Computed values

[r2SCAN+SOC] (110) MoTi5 surface (P-1, triclinic), 5.3 Å film: electronic density of states near the Fermi level (within about 0.2 eV) = 1.266 states/eV per atom
[r2SCAN] (110) GaMn4Hf5 surface (P4/mmm, tetragonal), 6.7 Å film: electronic density of states near the Fermi level (within about 0.2 eV) = 0.869 states/eV per atom, spin polarization ratio near the Fermi energy = -40.78 %, largest atomic spin magnetic moment = 3.564 μ_B
[r2SCAN+rVV10] (110) In5TiSc4 surface (P4/mmm, tetragonal), 8.8 Å film: electronic density of states near the Fermi level (within about 0.2 eV) = 0.668 states/eV per atom, largest atomic spin magnetic moment = 1.191 μ_B
[vdW-DF-cx] RuPt8 (I4/mmm): electronic density of states near the Fermi level (within about 0.2 eV) = 1.846 states/eV per atom
[PBEsol] (100) InAu2 surface (Cmc21, orthorhombic), 6.6 Å film (remark: doubtful: the cells may differ in a second way, such as a distortion that only some of them made, so their differences needn't come from the stated change): electronic density of states near the Fermi level (within about 0.2 eV) = 0.383 states/eV per atom
[PBEsol] GaCa2Si (Amm2, orthorhombic): electronic density of states near the Fermi level (within about 0.2 eV) = 0.334 states/eV per atom, Fermi-surface average of v_F = 4.084 10⁵ m/s
[v2-sregTM] GaNbHf2, thin film exposing the (110) face, about 7 Å thick, with Zn for the outermost Ga (remark: doubtful): electronic density of states near the Fermi level (within about 0.2 eV) = 0.956 states/eV per atom
[HSE06] Zr2Ru3PdSi3 (Amm2): electronic density of states near the Fermi level (within about 0.2 eV) = 0.479 states/eV per atom
[r2SCAN+SOC] (100) Al3ZnPt4 surface (I4/mmm, tetragonal), 10.0 Å film (remark: doubtful): electronic density of states near the Fermi level (within about 0.2 eV) = 0.352 states/eV per atom
[HSE06] (001) PtZrGe surface (Pnma, orthorhombic), 15.3 Å film: electronic density of states near the Fermi level (within about 0.2 eV) = 0.243 states/eV per atom
[rev-vdW-DF2] Pd4AuSn (C2/m), (100) surface, 8.4 Å film: electronic density of states near the Fermi level (within about 0.2 eV) = 0.465 states/eV per atom
[LDA] (100) AlIr2TiY surface (I-4m2, tetragonal), 6.0 Å film: electronic density of states near the Fermi level (within about 0.2 eV) = 0.576 states/eV per atom
[GAM] (001) Pt12W surface (Im-3, cubic), 7.4 Å film: electronic density of states near the Fermi level (within about 0.2 eV) = 1.148 states/eV per atom
[r2SCAN] In2AgNi2, thin film exposing the (0001) face, about 10 Å thick (on the ordered crystal's own axes): electronic density of states near the Fermi level (within about 0.2 eV) = 0.560 states/eV per atom
[PBEsol] Zr4SnC2Se (P-6m2), (11-20) surface, 8.5 Å film: electronic density of states near the Fermi level (within about 0.2 eV) = 0.500 states/eV per atom
[r2SCAN+rVV10] (110) PdCo4Sc5 surface (P4/mmm, tetragonal), 6.5 Å film: electronic density of states near the Fermi level (within about 0.2 eV) = 0.838 states/eV per atom
[LDA] Sc5Co2 (C2/c), (001) surface, 9.5 Å film: electronic density of states near the Fermi level (within about 0.2 eV) = 1.067 states/eV per atom
[r2SCAN+SOC] (010) InAuPd4 surface (C2/m, monoclinic), 7.8 Å film (remark: doubtful): electronic density of states near the Fermi level (within about 0.2 eV) = 0.603 states/eV per atom
[TM] WTiP2 (P-3m1, trigonal): electronic density of states near the Fermi level (within about 0.2 eV) = 0.428 states/eV per atom, Fermi-surface average of v_F = 3.310 10⁵ m/s
[HSE06] (101) Sc2Y2La surface (P4/mbm, tetragonal), 11.5 Å film: electronic density of states near the Fermi level (within about 0.2 eV) = 0.961 states/eV per atom
[rVV10] RhMg2 (I4/mmm, tetragonal): electronic density of states near the Fermi level (within about 0.2 eV) = 0.327 states/eV per atom, Fermi-surface average of v_F = 7.293 10⁵ m/s
[r2SCAN] In4CuNi, thin film exposing the (101) face, about 7 Å thick ({111} on the underlying cubic axes), with Al for the outermost In: electronic density of states near the Fermi level (within about 0.2 eV) = 0.308 states/eV per atom
[HSE06] (110) MnP-type IrSi surface, 9.8 Å film: electronic density of states near the Fermi level (within about 0.2 eV) = 0.223 states/eV per atom
[r2SCAN] (10-10) PtCo2Fe3 surface (P-3m1, trigonal), 7.0 Å film: electronic density of states near the Fermi level (within about 0.2 eV) = 0.502 states/eV per atom, spin polarization ratio near the Fermi energy = -37.56 %